First-principles data

r²SCAN+U run on La₄MnSi₃O₁₃ (space group P6₃) finished: electron eff. mass (ab plane) = 0.80 m_e, me* along c = 0.74 m_e
r²SCAN+rVV10 run on HgGa₂Te₂S₂ (space group C2) finished: me* (6° from [100]) = 0.18 m_e, electron effective mass at 6° from the normal to the ab plane = 0.25 m_e, electron mass parallel to the b-axis = 0.26 m_e
r²SCAN+U run on KFe₂Al₃Si₂O₁₀(OH)₂ (space group P1) finished: electron effective mass at 11° from [110] = 0.80 m_e, electron effective mass at 14° from [1−10] = 0.83 m_e, effective mass mn* for electrons 13° away from the c axis = 0.88 m_e
r2SCAN run on magnesium cyanamide (MgCN₂) (space group I-42d) finished: electron eff. mass (ab plane) = 0.67 m_e, me* along c = 0.84 m_e
r²SCAN+U run on BaZnWF₇ (space group P2₁/c) finished: electron effective mass at 8° from the normal to the ab plane = 0.58 m_e, effective electron mass m*e (⊥ to that direction) = 0.53 m_e
r2SCAN run on PbPu(AsO4)2 (space group C2/m) finished: electron effective mass along [100] = 3.0 m_e, electron mass parallel to the b-axis = 4.0 m_e
r2SCAN run on CsLiFeS₂ (space group Cmme) finished: electron effective mass along [100] = 1.6 m_e
r2SCAN run on CuGa₂AsS₂ (space group I-4m2) finished: electron eff. mass (ab plane) = 0.12 m_e, me* along c = 0.16 m_e
r²SCAN+U run on Cs₂UI₄Br₂ (space group P-1) finished: electron effective mass along [100] = 19 m_e
r²SCAN+rVV10 run on AlGeTe (space group R-3m) finished: electron eff. mass (ab plane) = 0.070 m_e, me* along c = 0.56 m_e
r2SCAN run on NH₄CsBr₂ (space group I4₁/amd) finished: electron eff. mass (ab plane) = 0.41 m_e, me* along c = 0.40 m_e
r2SCAN run on Li₃GaRh₂O₆ (space group C2/m) finished: electron effective mass at 16° from [101] = 2.2 m_e, electron mass parallel to the b-axis = 3.3 m_e, electron effective mass at 14° from [10−1] = 3.6 m_e
r2SCAN run on Cs3Ca2F7 (space group I4/mmm) finished: electron eff. mass (ab plane) = 0.48 m_e, me* along c = 0.71 m_e
r²SCAN+U run on huntite-type samarium ferroborate finished: electron eff. mass (ab plane) = 32 m_e, me* along c = 34 m_e
r²SCAN+rVV10 run on C₂₂H₃₂NiO₄P₂S₄ (space group P-1) finished: electron effective mass at 5° from [110] = 22 m_e
r2SCAN run on GdClF₂ (space group Cmcm) finished: electron mass parallel to the b-axis = 39 m_e
r²SCAN+U run on MgMnTeO₆ (space group P312) finished: electron eff. mass (ab plane) = 2.8 m_e, me* along c = 2.5 m_e
r²SCAN+rVV10 run on NaSnICl₂ (space group P2₁/m) finished: electron mass parallel to the b-axis = 0.57 m_e, me* along c = 1.3 m_e, effective electron mass along a* = 10 m_e
r2SCAN run on TmAc₃P₂N₆ (space group P-3m1) finished: electron eff. mass (ab plane) = 0.68 m_e, me* along c = 0.73 m_e
r²SCAN+rVV10 run on AcGaSe₃ (space group C2/m) finished: electron effective mass at 14° from [10−1] = 0.51 m_e, electron mass parallel to the b-axis = 0.52 m_e, electron effective mass at 35° from the normal to the ab plane = 0.72 m_e
r2SCAN run on TbHoO2(CN2) (space group P3m1) finished: electron eff. mass (ab plane) = 0.61 m_e, me* along c = 1.3 m_e
r²SCAN+rVV10 run on KBiPdCl₆ (space group P312) finished: electron eff. mass (ab plane) = 11 m_e, me* along c = 7.9 m_e
r2SCAN run on Mg₂O(SO₄) (space group C2/m) finished: electron mass parallel to the b-axis = 0.49 m_e, me* (6° from [100]) = 0.51 m_e, electron effective mass at 6° from the normal to the ab plane = 0.54 m_e
r2SCAN run on CsK₂TaO₄ (space group I-42m) finished: electron eff. mass (ab plane) = 0.53 m_e, me* along c = 0.55 m_e
r2SCAN run on CrCoGe (space group Pnma) finished: me* along c = 2.6 m_e, electron mass parallel to the b-axis = 3.3 m_e, electron effective mass along [100] = 7.6 m_e
r²SCAN+U run on KVO(AsO4) (space group Pna21) finished: me* along c = 2.5 m_e, electron mass parallel to the b-axis = 6.9 m_e
r2SCAN run on Rb₃ErNb₂O₈ (space group P-3m1) finished: electron eff. mass (ab plane) = 0.91 m_e, me* along c = 2.1 m_e
r2SCAN run on Y₃BiO₇ (space group P-1) finished: electron effective mass at 28° from the b axis = 0.72 m_e, me* (19° from [100]) = 0.87 m_e, electron effective mass at 35° from the normal to the ab plane = 1.1 m_e
r²SCAN+rVV10 run on claudetite (As2O3) (space group P21/c) finished: effective mass mn* for electrons 8° away from the c axis = 0.97 m_e, electron mass parallel to the b-axis = 1.0 m_e, effective electron mass at 8° to the a* axis = 9.0 m_e
r2SCAN run on TiTaSbO₆ (space group P-31c) finished: electron eff. mass (ab plane) = 1.2 m_e, me* along c = 0.67 m_e
r²SCAN+U+rVV10 run on Ni₂MnCl₆ (space group C2/m) finished: electron mass parallel to the b-axis = 2.8 m_e, electron effective mass at 25° from [101] = 11 m_e
r2SCAN run on Y₂PdO₄ (space group Pbca) finished: electron effective mass along [100] = 1.3 m_e, electron mass parallel to the b-axis = 1.4 m_e